Calculated properties

Crystal & System & Method & Remark & Result \\
\hline
clean RuAl(110) & surface Ru atom (bonded to 6 Al and 4 Ru, and to C and Ga of the adsorbate; 0.2 Å above the adsorbate-free surface's top heavy atom) beside reacted GaMe3 (split into CH3Ga (on Ru), CH3 (on Ru) and CH3 (on Al and Ru)), 1.00 nm⁻² coverage & r2SCAN ΔSCF on r2SCAN+rVV10 geometries & its lab check passed, but had no case like this; its calibration, in a metal, may not carry over; other products may be lower & Ru 3d5/2 core-level binding energy relative to E_F (calibrated against one experimental peak) 279.00 eV \\
bare Ru(0001) & surface Ru atom (bonded to H and 9 Ru, and to C of the adsorbate; 0.1 Å above the adsorbate-free surface's top heavy atom; one of 3 alike) beside reacted Mo(C6H6)2 (split into C12H10Mo (on Ru) and 2 × H (on Ru)), coverage 0.99 per nm² & PBEsol ΔSCF on r2SCAN+rVV10 geometries & its lab check passed, but had no case like this; other products may be lower & Ru 3d5/2 core-level binding energy relative to E_F (calibrated against one experimental peak) 279.82 eV; ΔE_B(Ru 3d5/2) relative to the substrate line -0.17 eV \\